First-principles data

* Hf1 O2, Hf knock-on, baddeleyite-type P2_1/c (a < b < c, β = 99°), 7-fold coordinated by O, 192 atoms, T = 0 K, PKA direction [-1 0.71 -0.52], 22° from the direction toward a bonded neighbour, passing 0.8 Å from the O atom 4.9 Å ahead, one run at E_PKA = 32.6 eV: r²SCAN molecular dynamics potential energy over the perfect crystal's (at 8.68 fs) 3.14 eV, potential energy over the perfect crystal's (at 12.51 fs) 5.98 eV, potential energy over the perfect crystal's (at 18.47 fs) 8.69 eV, potential energy over the perfect crystal's (at 28.38 fs) 14.24 eV, potential energy over the perfect crystal's (at 41.76 fs) 16.89 eV, potential energy over the perfect crystal's (at 62.6 fs) 17.93 eV
* N2 O1 Si2, Si knock-on, sinoite structure, c < b < a, PKA with 3 N and 1 O nearest neighbours, 200 atoms at 0 K, launch direction [-0.25 0.69 1] lying 46° from the nearest bond, closest pass 0.5 Å to the O atom 3.3 Å ahead, a single trajectory at a recoil energy of 46.9 eV: r2SCAN meta-GGA (remark: not checked against measurements) potential energy over the perfect crystal's (at the trajectory's highest frame) 35.39 eV
* Al1 F3, Al knock-on, α-AlF₃ structure, struck atom bonded to 6 F, 176-atom cell, T = 0 K, recoil along [-0.28 1 -0.72 -0.28] (four-index hexagonal axes), 24° off the nearest bond vector, passing 0.8 Å from the F atom 1.6 Å ahead, one 74 eV recoil run: HSE06 on r²SCAN geometries (remark: not checked against measurements) potential energy over the perfect crystal's (at the trajectory's highest frame) 47.29 eV
* B1 N1, N knock-on, hexagonal BN structure, bonded to 3 B, 192-atom cell at 0 K, at r2SCAN+rVV10's lattice, kicked about 3° off [0001], 88° from pointing at a bonded neighbour, on a line that passes 0.2 Å from the B atom 3.2 Å ahead, one trajectory after a recoil of 32.6 eV: r²SCAN molecular dynamics potential energy over the perfect crystal's (at 25.64 fs) 19.91 eV, potential energy over the perfect crystal's (at 39.73 fs) 20.88 eV, potential energy over the perfect crystal's (at 58.74 fs) 23.01 eV, potential energy over the perfect crystal's (at 87.69 fs) 20.46 eV, potential energy over the perfect crystal's (at 132.08 fs) 18.94 eV, potential energy over the perfect crystal's (at 195.69 fs) 17.93 eV
* Ga1 N1 in P6₃mc, Ga knock-on, wurtzite, PKA bonded to 4 N, 192-atom supercell at 0 K, launched toward a bonded neighbor about 3° off that bond axis, 3° from the direction to a bonded neighbor, 108° from the c axis, impact parameter 0.1 Å with the N atom 1.9 Å ahead, single trajectory at a PKA energy of 27.1 eV: r²SCAN molecular dynamics potential energy over the perfect crystal's (at 5.2 fs) 3.04 eV, potential energy over the perfect crystal's (at 7.81 fs) 6.44 eV, potential energy over the perfect crystal's (at 11.68 fs) 6.97 eV, potential energy over the perfect crystal's (at 17.33 fs) 9.36 eV, potential energy over the perfect crystal's (at 26.34 fs) 16.55 eV, potential energy over the perfect crystal's (at 39.35 fs) 19.55 eV
* MoS2, recoiling S atom, 2H polytype, bonded to 3 Mo, 150-atom cell at 0 K, at r2SCAN+rVV10's lattice, kicked along [-1 0.24 0.76 0.03], 38° from pointing at a bonded neighbour, on a line that passes 0.9 Å from the S atom 3.0 Å ahead, one trajectory after a recoil of 18.8 eV: r²SCAN molecular dynamics potential energy over the perfect crystal's (at 4.27 fs) 1.45 eV, potential energy over the perfect crystal's (at 5.37 fs) 2.34 eV, potential energy over the perfect crystal's (at 7.67 fs) 4.71 eV, potential energy over the perfect crystal's (at 11.56 fs) 8.12 eV, potential energy over the perfect crystal's (at 17.62 fs) 7.95 eV, potential energy over the perfect crystal's (at 27.36 fs) 7.70 eV
* InGaAs2, recoiling In atom, CuAu-ordered zinc blende structure, bonded to 4 As, 144-atom cell at 0 K, kicked about 3° off [001], 50° from pointing at a bonded neighbour, on a line that passes 2.0 Å from the As atom 1.7 Å ahead, one trajectory after a recoil of 18.8 eV: PBEsol on r²SCAN geometries (remark: not checked against measurements) potential energy over the perfect crystal's (at the trajectory's highest frame) 12.18 eV
* In1 P1 in F4̄3m, In knock-on, PKA bonded to 4 P, 144-atom supercell, T = 0 K, recoil about 3° off [1̄1̄1̄] and 68° from the direction to a bonded neighbor, impact parameter 2.2 Å with the P atom 4.4 Å ahead, single trajectory at a PKA energy of 10.9 eV: RPBE on r²SCAN geometries (remark: not checked against measurements; may be off, as a trajectory didn't conserve energy well) potential energy over the perfect crystal's (at the trajectory's highest frame) 8.12 eV
* Ga1 Sb1 in F4̄3m, Ga knock-on, 144-atom simulation box at 0 K, one trajectory at recoil energy 15.7 eV, 4 bonded Sb neighbours, knock-on along [-1 -0.72 0.65] at 11° to the direction towards one of them, Sb atom 2.6 Å forward along the recoil axis and 0.5 Å off it: r²SCAN molecular dynamics (remark: the pseudopotentials are a few % off in the closest collision) potential energy over the perfect crystal's (at 6.44 fs) 1.04 eV, potential energy over the perfect crystal's (at 8.21 fs) 1.85 eV, potential energy over the perfect crystal's (at 11.93 fs) 4.55 eV, potential energy over the perfect crystal's (at 19.01 fs) 10.08 eV, potential energy over the perfect crystal's (at 28.6 fs) 4.50 eV, potential energy over the perfect crystal's (at 40 fs) 2.46 eV